DFT results

RuUB₄ [Cmmm]; PBEsol; enthalpy of formation -0.54 eV/atom
V4PdAu3Ni16 [P-43m]; r2SCAN; enthalpy of formation -0.06 eV/atom
GaAuSc [P6₃/mmc]; LDA (remark: doubtful: it includes the strain energy of another functional's geometry); enthalpy of formation -0.78 eV/atom
Al₃ZnPt₄ [I4/mmm]; PET-MAD-S 1.6 (machine-learned potential); enthalpy of formation -0.94 eV/atom
PtZr₂Si₂ [Immm]; LDA (remark: doubtful: it includes the strain energy of another functional's geometry); enthalpy of formation -1.11 eV/atom
Ir₂SrSi₂ [P4/nmm]; PBEsol; enthalpy of formation -0.83 eV/atom
Hf3TiPd2 [P4mm]; PBEsol; enthalpy of formation -0.50 eV/atom
Al₇P₄Sb₃ [R3]; vdW-DF2; enthalpy of formation -0.60 eV/atom
ordered Mg₀.₅Cd₀.₅Te [R3m]; r2SCAN+rVV10+SOC (remark: doubtful: it includes the strain energy of another functional's geometry); enthalpy of formation -0.76 eV/atom
Zn₂Hf₃ [P4/mmm]; vdW-DF2 (remark: doubtful: it includes the strain energy of another functional's geometry); enthalpy of formation -0.07 eV/atom
SnK₂Cs₂GeF₁₂ [C2]; HSE06; enthalpy of formation -2.86 eV/atom
VHf₆As₂ [P6̄2m]; HSE06 (remark: doubtful: it includes the strain energy of another functional's geometry); enthalpy of formation -0.57 eV/atom